Calculated properties

* O4 Ru1 (No. 15), +1.6% strain applied along the [001] axis: rev-vdW-DF2 cell volume per atom 15 Å³ per atom
* ordered Sc$_{0.5}$Al$_{0.5}$N (No. 5): PBE ⟨d$_{NN}$⟩ (Al site, 6-fold coordination) 2.120 angstrom
* N1 V1 Zr3 (No. 63), in the Zr$_{3}$AlN lattice: PBE magnetization M 0.5 μB/atom
* monoclinic BaBiO$_{3}$ (No. 12), +3% (100) biaxial strain: PBEsol theoretical E$_{gap}$ 0.0 eV
* Ga1 In5 Se4 Te2 (No. 156), +1% strain applied along the [11$\bar{2}$0] axis: PET-OMat-S+D3(BJ) (machine-learned potential) cell volume per atom 30 Å³ per atom
* Mn3 O8 V1 (No. 47): MACE-MPA-0 (machine-learned potential) lowest zone-centre optic mode frequency (negative when imaginary) -53.15 cm-1
* hexagonal La$_{2}$O$_{3}$: PBEsol theoretical E$_{gap}$ 3.8 eV; vs measured: band gap = 5.5 eV
* NiAs-type PtSn (No. 194), under uniaxial strain of -3% in the [11$\bar{2}$0] direction, other dimensions fixed: optB88-vdW lowest zone-centre optic mode frequency (negative when imaginary) 70.26 cm-1
* Cd1 Se1 Te1 Zn1 (No. 156): r²SCAN theoretical E$_{gap}$ 0.4 eV
* Mg3 P2 (No. 164): PBE theoretical lowest direct bandgap 1.504 eV; vs measured: Mg3 P2 (Ia-3): band gap = 1.6 eV (approximate value)
* Hf1 Te8 W1 (No. 89): PBEsol (remark: doubtful: it includes the strain energy of another functional's geometry) E$_{form}$ -0.2 eV atom⁻¹
* NaTaSO2 (P4/mmm), +1% biaxial strain in the (110) plane: HSE06@PBE theoretical E$_{gap}$ 2.5 eV
* Mo1 Pd1 Te4 (No. 164), at p = 1 GPa: rev-vdW-DF2 lattice parameter a 3.821 angstrom, c-axis length 11.78 angstrom, crystal density 7.948 g/cm^3, mean nearest-neighbour distance 2.720 angstrom, shortest Mo–neighbor distance in the first coordination shell 2.771 angstrom, longest Mo bond length in the first coordination shell 2.771 angstrom
* Co1 Ni2 Pt1 (No. 10): optB88-vdW electronic DOS in a window of about ±0.2 eV centered on the Fermi energy 1.339 states/eV per atom, mean Fermi velocity ⟨v$_{F}$⟩ 2.618 10⁵ m/s, spin polarisation of the electronic states near the Fermi level -68.17 %, largest on-site spin moment 1.664 μ_B
* CrRu2Si (Fm-3m): PBEsol (remark: not the ground state; doubtful) electronic DOS in a window of about ±0.2 eV centered on the Fermi energy 0.377 states/eV per atom, spin polarisation of the electronic states near the Fermi level 96.45 %
* Al2 Ga1 In4 P7 (No. 160), +3% strain applied along the [11$\bar{2}$0] axis: PBE cell volume per atom 24 Å³ per atom